Calculated properties

zinc-blende InP in F-43m, native In interstitial, charge +2, spin 1/2, about Td symmetry, nucleus: P with 5 In at 2.62 to 2.69 Å, 2.62 Å from the atom with the most spin, mean of 4 alike by r²SCAN on HSE06 geometries (remark: the isotropic part lacks core polarization) → isotropic component of the phosphorus-31 hyperfine tensor 163 MHz, b(³¹P) (A∥ = a + 2b) 8.92 MHz
solid Hf(C13H14Si)(NMe2)2 (C13H14Si has SMILES c1c[cH-]c([Si]2(c3cc[cH-]c3)CCC2)c1), molecular solid, space group: P-1, formula units per primitive cell: 2, packing: hypothetical, from the Zr analog by rev-vdW-DF2 → mass density 1.837 g/cm³